{"formula": "GaRu8", "sg": "I4/mmm", "xc": "r²SCAN", "atomic volume [Å³ per atom]": 13.7}
{"formula": "KBaAgVSe4", "sg": "I-4", "xc": "r²SCAN", "atomic volume [Å³ per atom]": 29.1}